{"formula": "ordered Cs0.5Rb0.5I", "case": "slab cut parallel to the (11-20) plane, slab thickness ca. 11 Å, Miller indices {110} referred to the underlying cubic lattice", "xc": "HSE06 hybrid DFT", "electron affinity [eV]": 1.57}